Simulation summary

Compound	Space group	System	Theory	Result
tetragonal HfTiPd	P4/nmm, #129	-	r2SCAN+SOC	density of states within about 0.2 eV of the Fermi level 0.637 states/eV per atom
orthorhombic HgSnBiAs	I2₁2₁2₁, #24	-	LDA	density of states within about 0.2 eV of the Fermi level 0.122 states/eV per atom
orthorhombic SrPd₂Pt₂Ag	Imm2, #44	-	MS-B86bl	density of states within about 0.2 eV of the Fermi level 0.587 states/eV per atom
tetragonal Hf₃ZrCN₃	I4mm, #107	same cell size and shape as Hf₃TiCN₃	TPSS	density of states within about 0.2 eV of the Fermi level 0.254 states/eV per atom
Sn2SiGe2	R3m	at 4 GPa	PBEsol	density of states within about 0.2 eV of the Fermi level 0.132 states/eV per atom
tetragonal MgAg₂Cu	I4/mmm, #139	ε_biax = -2.4% in the (110) plane	vdW-DF3-opt1	density of states within about 0.2 eV of the Fermi level 0.290 states/eV per atom; mean Fermi velocity 12.14 10⁵ m/s; energy relative to the unstrained cell 9.165 meV/atom; mean in-plane stress, positive in tension -3.729 GPa
Pd7In	I4/mmm	-	r²SCAN	density of states within about 0.2 eV of the Fermi level 1.166 states/eV per atom
hexagonal HfPt₂Ga	P6₃/mmc, #194	-	BLYP	density of states within about 0.2 eV of the Fermi level 0.485 states/eV per atom